First-principles data

Calculations on a (10-10)-oriented surface of In$_5$AlAs$_6$ (space group P31m, #157) (12.7-Å-thick slab) with r²SCAN yield an ionization potential of 5.22 eV.

Calculations on Mg$_2$IrZn$_2$ (space group C2/c, #15) with MS-B86bl yield a density of states within about 0.4 eV of the Fermi level of 0.338 states/eV per atom.

Calculations on an Y-for-Sc substitution in rocksalt ScS (space group Fm-3m, #225) (sublattice concentration 1/27) with r²SCAN+D3(BJ)-ATM yield a density of states within about 0.4 eV of the Fermi level of 0.494 states/eV per atom.

Calculations on CsNaPtAs$_2$ (space group Cmcm, #63) with PBEsol (remark: doubtful) yield an electron effective mass of 0.39 m_e.

With r²SCAN0, we obtain for a Pb-for-Ga substitution in BaGaTaO$_5$ (space group C2/c, #15) (sublattice concentration 1/4) (remark: doubtful) a theoretical widest gap near the Fermi level of 2.037 eV.

With r²SCAN, we obtain for a (001)-oriented surface of LuNbO$_4$ (space group C2/m, #12) (20.2-Å-thick slab) a surface energy of 1.13 J/m2.

Calculations on a neutral O interstitial in TiSi$_2$NbC$_4$ (space group P3m1, #156) (relative to the pure elements, supercell of 32 atoms) with SevenNet-0 (machine-learned potential) yield a formation energy of -0.65 eV.

With PET-OMat-S (machine-learned potential), we obtain for a (010)-oriented surface of ZnAl$_3$ (space group C2/m, #12) (7.0-Å-thick slab) a surface energy of 0.86 J/m2.

Calculations on the (10-10) surface of La6RuSn2 (space group P-62m) (14.5 Å film) with PBEsol yield a work function of 2.59 eV.

Calculations on La$_4$Ni$_3$O$_8$ (space group I4/mmm, #139) with BLYP yield a density of states within about 0.4 eV of the Fermi level of 0.351 states/eV per atom.

With HSE06, we obtain for a neutral Y vacancy in LaYAgZn (space group P4mm) (32-atom cell, from the pure elements) (remark: doubtful: it includes the strain energy of another functional's geometry) a formation energy of 2.13 eV.

With PET-MAD-S 1.6 (machine-learned potential), we obtain for Li$_3$BrI$_2$ (space group Imm2, #44) a shear modulus (Hill average) of 5.91 GPa, a Young's modulus (Hill average) of 15.92 GPa, a Poisson's ratio (Hill average) of 0.347, a longitudinal speed of sound in a polycrystal of 2.772 km/s, a transverse speed of sound in a polycrystal of 1.341 km/s and an elastic Debye temperature of 144.6 K.

Calculations on neutral antisite As on the Te sublattice in La$_2$AsTe (space group P4/mmm, #123) (relative to the pure elements, supercell of 32 atoms) with HSE06 (remark: doubtful: it includes the strain energy of another functional's geometry) yield a formation energy of -0.44 eV.

Calculations on Ti$_8$Al$_4$C$_3$N (space group P2/m, #10) with r²SCAN yield a density of states within about 0.4 eV of the Fermi level of 0.380 states/eV per atom.

With r²SCAN, we obtain for Y$_3$PtAg$_2$ (space group P4/mmm, #123) a density of states within about 0.4 eV of the Fermi level of 0.641 states/eV per atom.

With PBEsol, we obtain for neutral antisite Ga on the Sb sublattice (site 1 of 2) in Ga$_8$N$_3$P$_3$Sb$_2$ (space group Pm, #6) (relative to the pure elements, supercell of 32 atoms) a formation energy of 0.38 eV.

With HSE06, we obtain for the (100) surface of Zr4NbN4 (space group I4/m) (7.1 Å film) a theoretical band gap of 0.00 eV.

Calculations on a Nb-for-Hf substitution (13-fold site) in Hf$_4$RhZn (space group P4/mmm, #123) (sublattice concentration 1/16) with r²SCAN+D3(BJ) yield a substitution energy of 0.60 eV.

With PBEsol, we obtain for tetragonal dysprosium nickel silicide (DyNi2Si2) (space group I4/mmm, tetragonal) (remark: doubtful) a density of states within about 0.2 eV of the Fermi level of 1.602 states/eV per atom and a spin polarisation near the Fermi level of -61.30 %.

With PET-OMat-S (machine-learned potential), we obtain for a La-for-Y substitution (15-fold site) in Y$_2$Co$_{12}$P$_7$ (space group P-6, #174) (sublattice concentration 1/4) a substitution energy of 0.93 eV.

Calculations on a Mn-for-Ga substitution in D03 Fe$_3$Ga (sublattice concentration 1/8) with PBEsol+DMFT yield a largest lasting moment of a d shell in the paramagnet of 2.943 μB and a largest instantaneous moment of a d shell of 3.270 μB.

Calculations on a Sb-for-Se substitution (next to 2 Cd and 2 Zn) in ordered Cd$_{0.25}$Zn$_{0.75}$Se (space group Amm2, #38) (sublattice concentration 1/16) with MACE-MPA-0 (machine-learned potential) yield a substitution energy of 2.12 eV.

With HSE06, we obtain for the (001) surface of MnCo8 (space group I4/mmm) (6.9 Å film) (remark: doubtful: the cells may be in different spin or electronic states, so their differences needn't come from the stated change) a density of states within about 0.2 eV of the Fermi level of 0.213 states/eV per atom, a spin polarisation near the Fermi level of -0.32 % and a largest spin moment on one atom of 4.226 μB.

With SevenNet-l3i5 (machine-learned potential), we obtain for a (100)-oriented surface of SrAu$_2$Ag$_2$ (space group I4/mmm, #139) (4.1-Å-thick slab) a surface energy of 0.67 J/m2.